Calculated properties

Q: What does r2SCAN+rVV10 give for the (2×1)-reconstructed Si$_{0.5}$Ge$_{0.5}$(100) surface with every dimer atom capped by a single Cl, after adsorbing 13.1 × 10¹⁴ O atoms/cm² (surface unit cell of 1.23 nm²) (remark: a rebuilt layer, which a real surface needn't reach; from a provisional projection; one random arrangement of the alloy)?
A: The average ICOHP of the O-Si bonds for added O coordinated to 2 Si is -8.74 eV and the avg. O-Si bond order from ICOBI, added O on 2 Si is 0.75.